Simulation summary

N dangling bond (backed by three Ga) with added H near the interface of Al2SiO5 on GaN(0001), 1.2 Å from the Al₂SiO₅/N-face GaN(0001̄) interface (interface 2), on the GaN side; HISS (remark: one site in one model; shallow levels aren't counted; a lower structure may be missing); equilibrium defect charge state across the full band gap of GaN: 0.00 e
N dangling bond (backed by three Ga) with added H near the interface of SiO2 on GaN(1-100), 1.0 angstroms inside the GaN from interface 1; HISS (remark: one site in one model; shallow levels aren't counted; a lower structure may be missing); equilibrium defect charge state across the full band gap of GaN: 0.00 e
interstitial H near the interface of Si3N4 on the polar faces of GaN, 2.5 Å into the amorphous Si3N4 from interface 2, the N face, (000-1), of GaN against Si3N4, bonded to 1 N at charge +1, bonded to 1 Si at charge -1; HSE06 (remark: one site in one model; shallow levels aren't counted); equilibrium defect charge state across the full band gap of GaN: 1 e